gas-phase reaction BMe2(NEtMe) → BHMe2 + MeN=CHMe / transition-state theory on ωB97M(2)//PBE0-D3(BJ) (remark: not checked against measurements) / log10 of the high-pressure-limit rate constant in s⁻¹ at 200 °C -13.2 / log10 of the high-pressure-limit rate constant in s⁻¹ at 300 °C -8.6 / log10 of the high-pressure-limit rate constant in s⁻¹ at 400 °C -5.3
ZrSe₂ bilayer with antiparallel layers shifting laterally from AbC AcB to AbC BaC stacking order, stacking sequence read from the bottom up, capital letters denote anions / LDA (remark: not checked against measurements; rough, as the gap is nearly or fully closed; the LDA lacks long-range dispersion) / binding energy per area between adjacent layers 12.41 meV/Å²
amorphous In-Ga oxide (In:Ga = 1:1), O atom (neighbours In at 2.09 Å (which has 5 O), In at 2.09 Å (5 O), In at 2.15 Å (6 O); 2.42 Å from the defect) at an O vacancy (charge +2; the missing O was bonded to 3 In and 1 Ga; nearest metals Ga at 2.0 Å, In at 2.3 Å, In at 2.5 Å, In at 2.7 Å and In at 3.3 Å), 1 eV broadening, energy scale calibrated to ZnO's measured peak / LAK with a full core hole on r2SCAN geometries (remark: not checked against measurements; a learned potential made the glass) / oxygen K-edge photoabsorption cross section at peak 1 of 3 0.84 Mb / σ_peak (O K-edge, 2nd of 3 peaks) 0.81 Mb / oxygen K-edge X-ray absorption cross section at peak 3 of 3 0.77 Mb
gas-phase dissociative ionization e⁻ + Hf(OMe)4(NHMe2) → Hf(OMe)3(NHMe2) + OCH3⁺ (rearranged) + 2 e⁻ / r2SCAN-D4//ωB97X-D3(BJ) (remark: not checked against measurements) / thermodynamic energy threshold E_thr at 0 K 12.34 eV
SiO₂/Si(111) (model 2), Si atom (bonded to 4 O at 1.60 to 1.64 Å; 5.6 Å into the amorphous SiO2 from the interface) in a stack / r2SCAN ΔSCF on HSE06 geometries (remark: atoms' shifts narrowly missed their lab check; one small model of the interface; the frozen core made Si's shifts 12% too large in test molecules; includes this model's interface dipole) / Si 2p core-level shift with respect to the mean binding energy in the silicon interior 4.16 eV
an O vacancy holding one H in amorphous In-Ga-Zn oxide (In:Ga:Zn = 10:1:1), charge +1, with H bonded to In at 1.73 Å, and 2.56 Å from the nearest O / r2SCAN (remark: a learned potential made the glass; this method's wavenumbers just missed their lab check) / wavenumber of the stiffest harmonic H mode 1743 1/cm / Bader atomic charge of H -0.31 e
amorphous SiO₂ surface with 4.1 OH nm⁻², etch step (*O)2SiF2 + HCl(g) + H2O(g) → (*O)SiClF2 + *OH + H2O(g) (HCl breaking the Si-O back bond, with H2O as the proton's relay; once the site has reacted with 1 HF), 1.45 nm² cell, Si site starting with 1.57 and 1.58 Å bonds to F and 1.59 and 1.61 Å bonds to O / rev-vdW-DF2//r2SCAN+rVV10 (remark: r2SCAN+rVV10 missed its lab check on barriers; one patch of a glass that a learned potential made; one site of one small amorphous model; the surface is metastable, as it has a lower form) / intrinsic barrier from the adsorbed state 0.95 eV / TS energy relative to separated reactants -0.23 eV / E_a,rev (from the adsorbed products) 0.25 eV / largest cumulative energy rise from any state to a later one on the reaction and desorption pathway 1.14 eV
amorphous phase of In-Ga-Zn-O with 3:1:2 cation stoichiometry, In atom (bonded to 5 O and 1 H; to 6 O without the defect; 2.15 Å from the defect) at an O vacancy holding two H (charge 0; as two H on metals; the missing O was bonded to 4 In; nearest metals In at 1.9 Å, In at 2.2 Å, In at 2.4 Å, In at 2.4 Å and Ga at 3.4 Å) / HSE06 on r2SCAN geometries (remark: such values missed their lab check, which had only other elements; a learned potential made the glass) / ¹¹⁵In quadrupolar coupling constant C_Q 228 MHz
bare Cu(111), surface Cu atom (bonded to 9 Cu, and to Cl and Mo of the adsorbate; level with the adsorbate-free surface's top heavy atom; one of 2 alike) beside reacted MoOCl4 (split into Cl3MoO (on Cu) and Cl (on Cu)), coverage 1.14 per nm² / r2SCAN ΔSCF on r2SCAN+rVV10 geometries (remark: its lab check passed, but had no case like this; other products may be lower) / E_B(Cu 2p3/2) (E_F = 0, calibrated to one experimental line) 932.60 eV / Cu 2p3/2 binding energy shift relative to the substrate peak -0.20 eV / Cu 2p3/2 XPS shift due to initial-state effects, measured from the substrate's own peak -0.30 eV / final-state contribution to the Cu 2p3/2 core-level shift relative to the substrate peak 0.10 eV
gaseous Ge(OH)(dmap), name: (1-dimethylamino-2-propoxo)(hydroxo)germanium / B2GP-PLYP-D3(BJ)//ωB97X-D3(BJ) (remark: not checked against measurements; the ion is at best metastable; a dipole-bound anion wouldn't show in this basis) / EA_ad (rearranged anion structure) -0.38 eV
Si-I, interstitial hafnium, M_tot = 2 μ_B at q = +2, M_tot = 3 μ_B at q = +1 / HISS (remark: the spin is unsure; from an extrapolated curve; such barriers missed their lab check, and real ones can be far lower) / classical hole capture barrier at charge +1 from the configuration coordinate diagram 0.66 eV
N dangling bond (backed by two Ga and one Al) with added H near the interface of SiO2 on the polar faces of Al0.25Ga0.75N, 1.1 Å from the SiO₂/N-face Al₀.₂₅Ga₀.₇₅N(0001̄) interface (interface 2), on the Al₀.₂₅Ga₀.₇₅N side / HSE06 (remark: one site in one model; a lower structure may be missing; not checked against measurements) / binding energy of H relative to a free H atom (positive if bound), charge state 0 before and after binding 4.96 eV / energy gain upon attaching an isolated hydrogen atom with the electron chemical potential at the VBM of Al₀.₂₅Ga₀.₇₅N 4.96 eV / binding energy relative to an isolated H atom with the Fermi level at midgap of Al₀.₂₅Ga₀.₇₅N (positive = bound) 4.85 eV / E_bind(H) (isolated-atom reference, exothermic positive, E_F = E_CBM of Al₀.₂₅Ga₀.₇₅N) 2.99 eV
amorphous InGaZnO₄ with a low mass density of 5.53 g cm⁻³, O atom (bonded to 1 In, 1 Ga and 1 Zn; to 1 In, 1 Ga and 2 Zn without the defect; 3.49 Å from the defect) at interstitial H (charge +1; as a hydroxyl; nearest metals Zn at 2.3 Å, Ga at 2.5 Å, In at 2.6 Å, Zn at 2.8 Å and In at 2.9 Å) / LAK on r2SCAN geometries (remark: such values missed their lab check; a learned potential made the glass) / C_Q(¹⁷O) 4.05 MHz
reaction AlH(iPr-amd)* → Al(iPr-amd)* + H* on Co(0001), iPr-amd: N,N'-diisopropylacetamidinate / rev-vdW-DF2 / TS Al···H distance (bond cleavage) 1.84 angstrom / imaginary frequency of the transition state (magnitude, rigid slab) 107 1/cm / net charge on the adsorbate at the saddle point (Bader partitioning) 0.15 e / ZPVE correction to the forward barrier height -0.04 eV
t-phase ZrO₂ (space group P42/nmc) with 6.25 cation% La and 6.25 cation% Ta, film constrained in plane to the (001) net of the polar phase, biaxially strained by +2%, own lowest-energy orientation, alloy modeled by one Zr₂₈La₂Ta₂O₆₄ SQS / r2SCAN+rVV10 (remark: the tetragonal cell is distorted, and is tetragonal only on average) / Bader charge of La (average) 2.17 e / Bader charge of Zr (average) 2.69 e / Bader charge of Ta (average) 3.01 e / Bader charge of O (average) -1.34 e
gas-phase dissociation SiH2(OEt) → SiH2 + OEt / r2SCAN-D4//ωB97X-D3(BJ) (remark: not checked against measurements; a structure keeps a stray imaginary mode) / BDE at 0 K 3.82 eV
H₂O adsorbate on Ru(101̄5) precovered with acetylacetonate (acac) at an areal density of 1.8 nm⁻², 1.69 nm² cell, acac: acetylacetonate / RPBE//rev-vdW-DF2 (remark: the same calculation in rev-vdW-DF2 missed its lab check on clean surfaces) / E_ads (negative if bound) -0.55 eV
reaction Al(CH3)(Cp)* → Al(Cp)* + CH3* on Al/Ni-terminated NiAl(110) / optB88-vdW//rev-vdW-DF2 (remark: the same calculation in rev-vdW-DF2 missed its lab check) / transition-state energy relative to the adsorbed reactant 0.34 eV
aqueous conversion of [Co(C2H7O7P2)(H2O)4]⁺ (octahedral, quartet, ligand bound by 2 phosphoryl O, protonated at alcohol O and phosphoryl O ×3) to [Co(C2H7O7P2)(H2O)5]⁺ (octahedral, quartet, ligand bound by 1 phosphoryl O, protonated at alcohol O and phosphoryl O ×3), balanced by liquid water; ligand, in any protonation state: 1-hydroxyethane-1,1-diphosphonate / r2SCAN-D4/SMD//B3LYP-D4 with no outer waters (remark: not checked against measurements) / standard Gibbs energy change at 25 °C 1.4 kJ/mol
gas-phase reaction Ti(NEt2)4 + H2S → Ti(NEt2)3(SH) + HNEt2 / PBE0-D3(BJ) (remark: not checked against measurements; the barrier from the reactants' complex may be much higher) / enthalpy of activation, ΔH‡, at T = 298 K for a single step, with separated reactants as the zero of enthalpy -9.5 kJ/mol / ΔS‡ (298 K, 1 bar), one step, relative to separated reactants -171 J/(mol K)
ZrO₂ (Pca2₁), ε_biax = -3%, (101) film, monodomain, axes: 1 long, 3 along P (P = 0 in fluorite) / PBEsol (remark: not checked against measurements) / piezoelectric tensor element e33 -2.18 C/m² / piezoelectric tensor element e31 -1.43 C/m² / piezoelectric tensor element e32 -2.60 C/m² / piezoelectric tensor element e15 -0.24 C/m² / piezoelectric tensor element e24 0.74 C/m²
dissociative attachment process e + WF₅(OH) → F + WF₄(OH)⁻ in the gas phase / B2GP-PLYP-D3(BJ)//ωB97X-D3(BJ) (remark: not checked against measurements; a ground state's spin is unsure) / thermodynamic energy threshold E_thr at 0 K 3.00 eV
gas-phase reaction SbCl3(OH2) → SbCl3 + H2O / r2SCAN-D4//PBE0-D3(BJ) (remark: not checked against measurements; a ligand is only loosely held) / bond strength as the dissociation enthalpy at T = 298 K 30.7 kJ/mol
elementary step Al(CH₃)₂* + CoCl₂* → Al(CH₃)₂Cl* + CoCl* on Al/Co-terminated CoAl(110) / RPBE//rev-vdW-DF2 (remark: this method puts whole depositions too far uphill; the program warned about an electronic state) / surface reaction energy ΔE, each adsorbate in its own cell -0.62 eV